First-principles data

compound & symmetry & system & theory & E$_{surf}$ [J/m2] \\
\hline
(10-10) Zn$_4$MgTe$_5$ surface & #156 & - & r²SCAN & 0.3 \\
PtTe & R-3m & (0001) surface & r²SCAN+rVV10 & 0.3 \\